Simulation summary

Q: What does PBEsol0 give for hexagonal scandium gallium oxide ScGaO3 (P63/mmc)?
A: The calculated E_gap is 5.09 eV.

Task: estimate the revTPSS result for tetragonal ordered Mg0.5Cd0.25Zn0.25O (P4/mmm) (under biaxial strain of +3% in the (001) plane, other dimensions fixed).
Answer: calculated E_gap 0.00 eV

Task: estimate the LAK result for tetragonal molybdenum titanium niobium nitride MoTi3NbN5 (I4mm).
Answer: ΔHf -1.33 eV/atom

Task: estimate the LAK result for spinel iron chromium sulfide (Fd-3m) (at p = 5 GPa).
Answer: net spin moment 0.29 μB per atom
In the lab, FeCr2S4 (spinel, Fd-3m) at ambient pressure shows a saturation moment per atom of 0.214 μB.

Q: What does hybrid DFT (HSE06) give for tetragonal ordered K0.5Na0.5GaTe2 (I422) (+2% [110] uniaxial strain)?
A: The calculated Eg^dir is 1.347 eV.

Q: What does DFT (LDA) give for cubic tin zirconium oxide SnZrO3 (Pm-3m)?
A: The calculated Eg^dir is 1.688 eV.

Q: What does PBEsol+U give for rhombohedral europium lead sulfide EuPbS2 (R-3m) ((0001) in-plane biaxial strain of -4.5%)?
A: The net spin moment is 1.75 μB per atom.

Task: estimate the revTPSS result for monoclinic ordered In1.5Al0.5O3 (Cm).
Answer: calculated Eg^dir 1.803 eV

Task: estimate the rVV10 result for rhombohedral BiSbSe3 (R3m).
Answer: mean atomic volume 29.2 Å³/atom

Task: estimate the HSE06@PBE result for orthorhombic Hf3GeO8 (Pmm2) (at p = 12 GPa).
Answer: calculated Eg^dir 4.017 eV

Q: What does hybrid DFT (HSE06) give for InGaBi2 (P3m1)?
A: The calculated E_gap is 0.00 eV.

Q: What does DFT (LDA) give for hexagonal titanium osmium phosphide TiOsP (P-62m)?
A: The calculated E_gap is 0.00 eV.
As measured, it has a band gap of 0 eV (C22 (Fe2P type), a metal, no gap).

Q: What does revPBE+D3(BJ) give for trigonal Li-In-Al compound Li6In5Al (P3m1)?
A: The density of states within about 0.4 eV of the Fermi energy is 0.191 states/eV per atom.

Task: estimate the MACE-MPA-0 (machine-learned potential) result for tetragonal ordered Nb0.5Ta0.5C (P4/mmm).
Answer: wavenumber of the lowest-lying optical phonon at the Brillouin zone centre (negative if imaginary) 139.9 cm-1

Q: What does PBE+D3 give for orthorhombic ordered Na0.5Li0.5O4Cl (Amm2) ((100) in-plane biaxial strain of +1.2%)?
A: The calculated E_gap is 5.31 eV.

Task: estimate the PBE0@PBE result for monoclinic ordered Sn0.5Ge0.5S0.5Te0.5 (Cm) (-3% strain along [010], no Poisson relaxation).
Answer: calculated E_gap 1.01 eV